Calculated properties

## Co2NiSi6 (Cmcm, no. 63)
PBE+D2 results
remark: doubtful: it includes the strain energy of another functional's geometry
energy relative to the ordered I4/mmm structure: -3.363 meV per atom

## In3PSb2 (Cmcm)
SCAN results
remark: doubtful: it includes the strain energy of another functional's geometry
energy relative to the ordered I4/mmm structure: -19.00 meV per atom

## PtPd2 (Cmcm)
EAM (force field) results
energy relative to the ordered I4/mmm structure: 17.25 meV per atom

## ordered Sc0.75Al0.25N (P2/c, no. 13)
PBE results
remark: doubtful: it includes the strain energy of another functional's geometry
energy relative to the ordered I4/mmm structure: -21.14 meV per atom

## Pb3STe2 (Cmmm)
r²SCAN+rVV10 results
remark: doubtful: it includes the strain energy of another functional's geometry
energy relative to the ordered I4/mmm structure: 13.37 meV per atom

## ZrTi2N3 (Cmmm, no. 65)
MS2 results
remark: doubtful: it includes the strain energy of another functional's geometry
energy relative to the ordered I4/mmm structure: 7.346 meV per atom

## Hf2ZrC3 (Cmmm, no. 65)
LDA results
remark: doubtful: it includes the strain energy of another functional's geometry
energy relative to the ordered I4/mmm structure: 0.184 meV per atom

## Pb4S3Se (Pmmm)
PBE results
energy relative to the ordered I4/mmm structure: -1.207 meV per atom

## Hf3CN2 (Cmmm, no. 65)
WC results
remark: doubtful: it includes the strain energy of another functional's geometry
energy relative to the ordered I4/mmm structure: -1.348 meV per atom

## MgAl2 (Cmcm)
EAM (force field) results
energy relative to the ordered I4/mmm structure: 0.143 meV per atom

## CoNi2Si6 (Cmmm, no. 65)
revPBE results
remark: doubtful: it includes the strain energy of another functional's geometry
energy relative to the ordered I4/mmm structure: -2.286 meV per atom

## YSc2AlN4 (Cccm)
r2SCAN results
remark: doubtful: it includes the strain energy of another functional's geometry
energy relative to the ordered I4/mmm structure: 29.09 meV per atom